Calculated properties

With PET-OMat-S (machine-learned potential), we obtain for a neutral Sc-on-Al antisite (Sc_Al) in Sc4AgZn2Al (R-3m, #166) (32-atom cell, from the pure elements) a formation energy of 1.68 eV. Calculations on the HgBi2 (10-10) surface (P-3m1, #164) (7.8 Å film) with v2-sregTM (remark: doubtful) yield an average DOS within approximately ±0.2 eV of the Fermi level of 0.502 states/eV per atom. With DFT-r2SCAN, we obtain for the Pd2In (010) surface (Pnma, #62) (8.4 Å film) an average DOS within approximately ±0.2 eV of the Fermi level of 0.405 states/eV per atom. With BEEF-vdW, we obtain for the Ag2CuSnSe4 (100) surface (I-42m, #121) (5.7 Å film) a WF of 5.29 eV. Calculations on the MgSbSe2I (010) surface (C2/m, #12) (6.1 Å film) with DFT-PBEsol yield a specific surface energy of 0.55 J/m². With DFT-r2SCAN, we obtain for a Si substitutional on P (Si_P) (site 4 of 4) in Nb8As3P5 (Amm2, #38) (1 in 10) a cell parameter a of 3.402 Å, a b-axis lattice constant of 6.758 Å, a c-axis lattice parameter of 23.16 Å, an average distance from the impurity site to the 6 nearest atoms of 2.581 Å and a change in average atomic volume of 0.329 %. With mTASK, we obtain for a Mo substitutional on Sn (Mo_Sn) (3-fold site) in Sn3O4 (P21/c, #14) (1 in 12) a net magnetic moment of the simulation cell (spin only) of 2 μ_B and a largest on-site spin moment of 2.182 μ_B. Calculations on TiPd4Al3 (R-3m) with DFT-HSE06 yield an average DOS within approximately ±0.2 eV of the Fermi level of 0.373 states/eV per atom. Calculations on FeCoNi4 (Pmm2, #25) with DFT-PBEsol yield a V/N of 10.5 A^3/atom. Calculations on BaSr3Bi2S (I4mm) with DFT-PBEsol yield a theoretical band gap of 0.52 eV. Calculations on the Sc2Ag3Ga2 (100) surface (Cmmm, #65) (10.3 Å film) with DFT-HSE06 (remark: doubtful: the differences between the cells may be largely numerical noise or rounding) yield a WF of 3.80 eV. With DFT-PBEsol, we obtain for Zr4CuC2N (R-3m, #166) a theoretical band gap of 0.00 eV. With r2SCAN+D3(BJ)-ATM, we obtain for the Ba2Ir3O8 (110) surface (C2/m, #12) (11.1 Å film) (remark: doubtful: it includes the strain energy of another functional's geometry) a specific surface energy of 0.93 J/m². With PET-OMat-S (machine-learned potential), we obtain for BaPd2Au (R-3m) a bulk elastic modulus of 50 GPa. Calculations on a S substitutional on Se (S_Se) (next to 3 Ta) in ZrTaSe4 (P-3m1, #164) (1 in 16) with optB88-vdW yield an average DOS within approximately ±0.4 eV of the Fermi level of 0.390 states/eV per atom. With HISS, we obtain for a neutral Ti-on-Mo antisite (8-fold site) in TiMo (Pmmn) (32-atom cell) an average DOS within approximately ±0.4 eV of the Fermi level of 0.669 states/eV per atom. Calculations on a neutral Mn-on-Ga antisite (Mn_Ga) in MnPd3Ga2 (P4/mmm, #123) (24-atom cell, from the pure elements) with OFR2 (remark: doubtful: it includes the strain energy of another functional's geometry) yield a formation energy of 0.39 eV. Calculations on InGa5As5Sb (Pm, #6) with DFT-HSE06 yield a theoretical widest gap in the density of states around E_F of 0.599 eV and a theoretical energy gap between occupied and unoccupied states of 0.599 eV. With DFT (LDA), we obtain for a two-dimensional structure of Hf2TaSSe5 (Cm, #8) (1 layer) a WF of 5.23 eV. With DFT-PBEsol, we obtain for the HfGa2 (100) surface (Cmmm, #65) (3.9 Å film) a WF of 4.14 eV. Calculations on Ti2Pd3 (Cmcm) with optPBE-vdW yield an average DOS within approximately ±0.4 eV of the Fermi level of 0.940 states/eV per atom. Calculations on TaNb6Ru7 (P-1, #2) with DFT-r2SCAN yield an average DOS within approximately ±0.4 eV of the Fermi level of 0.467 states/eV per atom. Calculations on TiPdZnAl (F-43m, #216) with PET-OMAD-S (machine-learned potential) yield a bulk elastic modulus of 136 GPa. With DFT-PBEsol, we obtain for La3IrO7 (Cmcm) an average DOS within approximately ±0.4 eV of the Fermi level of 0.411 states/eV per atom, a spin polarisation of the electronic states near the Fermi level of -33.83 % and a largest on-site spin moment of 0.821 μ_B. With r2SCAN+rVV10, we obtain for a Zn substitutional on Ni (Zn_Ni) in Ba6NiCu (P-31c, #163) (1 in 4) a substitution energy E_sub of -0.21 eV. With SG4, we obtain for the SrZnCl4 (001) surface (I41/a, #88) (7.1 Å film) an ionization potential (IP) of 7.44 eV. Calculations on the Zr5Fe4Rh (110) surface (P4/mmm, #123) (6.7 Å film) with DFT-PBEsol yield a specific surface energy of 2.13 J/m². Calculations on the (110) surface of Ga3As2Sb (Cmc21) (4.0 Å film) with PET-OMat-S (machine-learned potential) yield a specific surface energy of 0.37 J/m². Calculations on a B substitutional on C (B_C) (next to 2 Nb, 3 Ta and 1 Ti) in Ta3Nb2TiC6 (P-1, #2) (1 in 12) with AM05 yield an average DOS within approximately ±0.4 eV of the Fermi level of 0.338 states/eV per atom. With SevenNet-0 (machine-learned potential), we obtain for Mn4GeS8 (F-43m, #216) a formation energy per atom of -0.57 eV atom⁻¹. Calculations on an In substitutional on Sn (In_Sn) (next to 6 S) in NbSn2S5Se (P1, #1) (1 in 8) with r2SCAN+D3(BJ) yield a cell parameter a of 3.610 Å, a b-axis lattice constant of 5.907 Å, a c-axis lattice parameter of 9.927 Å, an average distance from the impurity site to the 6 nearest atoms of 2.629 Å and a change in average atomic volume of 0.390 %. With GAM, we obtain for the Hg2Zn3Se4Te (010) surface (Imm2, #44) (4.2 Å film) (remark: doubtful: it includes the strain energy of another functional's geometry) a specific surface energy of 0.11 J/m².